Calculated properties

[DFT-PBEsol] Mg3ZnO4 (Pmm2), +1.5% biaxial strain in the (010) plane: cell length a = 3.544 Å, cell parameter along the b axis = 4.186 Å, c lattice constant = 6.115 Å, mass density = 3.703 g cm⁻³, mean nearest-neighbour (NN) spacing = 2.037 Å, shortest O nearest-neighbour distance = 2.029 Å
[PBE+D3(BJ)] ordered Cd0.5Hg0.5Cl2 (P-4m2): cell length a = 4.393 Å, c lattice constant = 8.217 Å, mass density = 4.762 g cm⁻³, mean nearest-neighbour (NN) spacing = 2.536 Å